Calculated properties

crystal, theory, remark, log10(kf/s⁻¹) at 200 °C, log10(kf/s⁻¹) at 300 °C, log10(kf/s⁻¹) at 400 °C, "log10 kb (s⁻¹ per site, unit coverages) at 300 °C"
SiHN(CH3)2* → SiN(CH3)2* + H* on the Si/Ti-terminated C54-TiSi2(131) surface (lattice parameters a < b < c), harmonic transition-state theory on rev-vdW-DF2, this method missed its lab check on barriers, 8.9, 9.8, 10.4, 9.1
dissociation of adsorbed TiF2 into adsorbed TiF and an adsorbed F atom on Al-terminated γ-TiAl(110), harmonic transition-state theory on rev-vdW-DF2, this method missed its lab check on barriers, 0.9, 3.1, 4.5, 9.4
elementary step CH2CHC(O)CHCHC* + * → CH2CHC(O)CHCC* + H* on Rh(211), harmonic transition-state theory on rev-vdW-DF2, this method missed its lab check on barriers, 6.3, 7.6, 8.5, 6.6
cleavage of SiH2N(CH3)2* into N(CH3)2* and SiH2* on IrSi(011) terminated by Si (axis convention b < a < c), harmonic transition-state theory on RPBE//rev-vdW-DF2, -, 8.1, 9.1, 9.8, 8.8